Calculated properties

When the initial uptake of isopropoxodimethylaluminium after the inhibitor (dimethylamino)trimethylsilane (100 Pa; a layer with a one-molecule gap in each cell wherever it stays) on pristine Cu(111) compared to a-SiO2 with a surface OH density of 4.1 per nm² (precursor at 10 Pa) is calculated with transition-state theory on r2SCAN+rVV10 (no better than guessing on published processes) (remark: this method missed its lab check on sticking probabilities; first steps on ideal surfaces, not a film's selectivity; one patch of a glass that a learned potential made; the reference surface relaxed to a lower form; the slab has a lower form; this approach missed its lab check on selectivity; uptake on Cu(111) may be too high; uptake on SiO2 is rough), the lg of the substrate-to-substrate uptake rate ratio, Cu(111) divided by SiO2, T = 150 °C is 0.0 and the lg of the substrate-to-substrate uptake rate ratio, Cu(111) divided by SiO2, T = 250 °C is 0.3.